Q: What does PBEsol on HSE06 geometries give for a boron-for-silicon substitution adjacent to a boron-for-carbon substitution in 4H-SiC (P63mc) (4H polytype, charge -1, spin 1/2, on the hexagonal site of Si and the quasi-cubic site of C, about Cs symmetry, nucleus: B with 3 Si at 1.93 to 1.94 Å and 1 B at 2.05 Å, part of the defect and with the most spin)?
A: The ¹¹B Fermi contact term A_iso is 45.1 MHz, the dipolar hyperfine coupling T of ¹¹B (A∥ = a_iso + 2T) is 21.1 MHz, the e²qQ/h for ¹¹B is 2.14 MHz and the atomic spin population (Voronoi partitioning) is 0.318 electrons.

Q: What does r2SCAN on r2SCAN+rVV10 geometries give for a surface Ta atom (bonded to 5 N, and to O of the adsorbate; 0.6 Å below the adsorbate-free surface's top heavy atom; one of 2 alike) beside intact adsorbed HCOOH on bare cubic TaN(100), distorted (coverage 0.65 per nm²) (remark: the thin slab distorts; the surface is metastable, as it has a lower form; at best metastable, as a reacted form is lower)?
A: The ground-state Bader charge of Ta is 1.78 e, the Bader atomic charge q(Ta) in the core-hole final state, hole charge counted is 1.28 e and the range of initial-state Ta 4f7/2 core-level shifts among like atoms (max − min) is 0.07 eV.

Q: What does r2SCAN+rVV10 with PBEsol's Born charges and ε∞ give for TiO2:Al (rutile, 2 Al_Ti + 1 V_O in 16 f.u.) (lowest arrangement found, (001) film at 0% biaxial strain, space group Fmm2, the ideal rutile cell's axes a ≤ b, single domain at 0 K and fixed strain) (remark: this method missed its lab check; a very soft mode makes the permittivity uncertain normal to the film; functionals disagree over twofold along one direction; functionals disagree on whether it's polar; the cell is polar, so this may be a frozen ferroelectric's response; undoped rutile TiO2 comes out much too soft)?
A: The lowest principal value of the static dielectric constant κ is 63.1, the intermediate principal static dielectric constant is 128 and the static dielectric constant κ along the highest-permittivity principal axis is 930.

Q: What does DFT-r2SCAN give for a lead-for-silicon substitution in β-Si3N4 (charge state -2)?
A: The average Bader charge of 3 N atoms 1.9 Å from the defect center is -2.13 e, the Q_N (Bader, single atom at r = 2.8 Å from the defect centre) is -2.20 e, the average Bader charge of 4 Si atoms 2.9 Å from the defect center is 3.08 e, the Q_N (Bader, single atom at r = 2.9 Å from the defect centre) is -2.30 e, the average Bader charge of 2 Si atoms 3.0 Å from the defect center is 3.08 e and the average Bader charge of 2 N atoms 3.5 Å from the defect center is -2.31 e.

Task: estimate the PBE0-D3(BJ)//ωB97X-D3(BJ) result for the gas-phase ion-pair formation e⁻ + SiBr(OMe) → Si(OMe)⁺ + Br⁻ + e⁻ (remark: not checked against measurements).
Answer: thermochemical threshold Eth(0 K) 7.03 eV

Q: What does r2SCAN+rVV10 give for a slab model of the antipolar orthorhombic Pbca ZrO2 (010) surface (free-standing, 5 cation layers) (bare slab, Miller indices for a 10.1 × 5.3 × 5.1 Å cell) (remark: not checked against measurements)?
A: The in-plane surface stress τ in the direction of the 5.08 Å cell vector (positive in tension) is -2.18 N/m, the transverse surface stress (90° to the 5.08 Å cell axis, tensile > 0) is -4.24 N/m and the absolute shear surface stress along the 5.08 Å lattice vector is 0.00 N/m.

Task: estimate the PBE0-D3(BJ)/SMD//B3LYP-D4 result for Si–H oxidation in SiH(SiH3)2–H (Si model cluster) by HO2⁻(aq) (1 further explicit water, etchant at 1 mol/L, multistep oxidation) (remark: this method missed its lab check; in ωB97M-V/SMD it lies below a neighboring minimum, so is no barrier from that side; with so few waters the separated reactants lie too high, so the etchant seems too reactive).
Answer: ΔG_TS1 relative to the sum of the isolated reactants (Si–O bond making, T = 25 °C) 27.3 kJ mol⁻¹

Q: What does r2SCAN-D4//ωB97X-D3(BJ) give for gaseous Hf(SH)⁺ (singlet, cation of: (sulfanyl)hafnium)?
A: The ΔE_elec(triplet − singlet) is 0.11 eV.